Computed values

Task: estimate the DFT (r2SCAN) result for C14 Laves phase YbMg₂.
Answer: unscreened Drude ħω_p 3.68 eV, position of the lowest plasmon resonance 10.88 eV, plasmonic figure of merit −ε′/ε″ at 633 nm 2.5, absorptance averaged over the solar spectrum in the opaque limit 21 %, visible light transmission (VLT) through a 10 nm film 44 % and width of the hyperbolic region 0.00 eV

Task: estimate the r2SCAN+rVV10 result for Ga₂Te₂Se in Cc.
Answer: average QTAIM charge of Ga 0.80 e, average QTAIM charge of Te -0.45 e and average QTAIM charge of Se -0.71 e

Task: estimate the DFT (r2SCAN) result for InCr₂Se₄ in Fd3̄m.
Answer: E_f -0.8 eV atom⁻¹

Q: What does r2SCAN+rVV10 give for BaAl₂Se₄ in I422?
A: The hole effective mass in the ab plane is 1.6 m_0 and the hole mass parallel to the c-axis is 1.4 m_0.